DFT results

DFT-HSE06 predicts that La₄Y₂O₉ (lanthanum yttrium oxide) (space group #1) has a theoretical width of the largest electronic gap close to EF of 5.354 eV and a theoretical highest occupied to lowest unoccupied eigenvalue gap of 5.354 eV.
evGW0@r²SCAN gives Ag₂H₂OFI (space group #4) a theoretical width of the largest electronic gap close to EF of 2.699 eV and a theoretical highest occupied to lowest unoccupied eigenvalue gap of 2.699 eV.
DFT-HSE06 gives the neutral Mg self-interstitial (Mgᵢ) in SrMg₂WN₄ (strontium magnesium tungsten nitride) (space group #31) (32 atoms per supercell) a theoretical width of the largest electronic gap close to EF of 2.107 eV and a theoretical highest occupied to lowest unoccupied eigenvalue gap of 0.821 eV.
M06-HF predicts that ordered Mg₀.₇₅Zn₀.₂₅S (space group #215) has a theoretical width of the largest electronic gap close to EF of 8.451 eV and a theoretical highest occupied to lowest unoccupied eigenvalue gap of 8.451 eV.